Computed values

r²SCAN predicts that a neutral O_i center in VZn2Ga (P4/mmm) (cell size N_atoms = 32) has a maximum change in position of a host atom of 0.195 Å.

BLYP predicts that Sr4PSe2 (P21/m) has a N(E) within ~0.4 eV of EF of 0.433 states/eV per atom.

HSE06 gives the CuAl3(11-20) surface (R-3m) (7.0 Å thick layer) (remark: doubtful: it includes the strain energy of another functional's geometry) an E_surf of 1.04 J/m².

PET-MAD-S 1.6 (machine-learned potential) predicts that ordered Mg1.5Zn0.5AgF5 (Cm) has an arithmetic mean of the Voigt and Reuss shear moduli of 27.48 GPa, a Hill-averaged Young's modulus of 73.49 GPa, a frequency of the highest optical mode at Γ in the computed cell of 522.4 cm-1, an energy relative to the composition-weighted average of Mg2AgF5 and Zn2AgF5 in their Cmcm forms of 1.264 meV per atom, a Hill-averaged Poisson ratio of 0.337 and a polycrystalline longitudinal sound velocity of 4.962 km s⁻¹.

LDA gives a Mg_Ca center in beta-CaB2H8 (P4_2/m) (on 1 of 4 sublattice sites) (remark: doubtful: it includes the strain energy of another functional's geometry) a substitution energy of 2.00 eV.

SG4 predicts that the ordered Mg0.4Cd0.6S0.6Se0.4(100) surface (Imm2) (6.2 Å thick layer) has an electron affinity (EA) of 3.71 eV.

r²SCAN gives the RbHg2InTe4(010) surface (I222) (13.2 Å thick layer) an E_surf of 0.11 J/m².

r²SCAN gives a neutral N interstitial in GaAl4B3N8 (Cm) (48-atom cell) a maximum change in position of a host atom of 2.459 Å.

r²SCAN predicts that a neutral Mg_Pt center (site 5 of 5) in Mg3ScPt12 (P4/mmm) (cell size N_atoms = 32) has a N(E) within ~0.4 eV of EF of 0.649 states/eV per atom.

HSE06 predicts that PtNi2Cu3 (P3m1) has a calculated band-gap energy of 0.00 eV.

PET-OMat-S (machine-learned potential) predicts that the IrBiP(110) surface (P2_1/c) (8.6 Å thick layer) has an E_surf of 1.10 J/m².

HSE06 gives a Lu_Bi center in Bi2Si3O9 (P6_3/m) (on 1 of 4 sublattice sites) a calculated widest gap in the density of states around EF of 4.944 eV and a calculated occupied-unoccupied gap of 4.944 eV.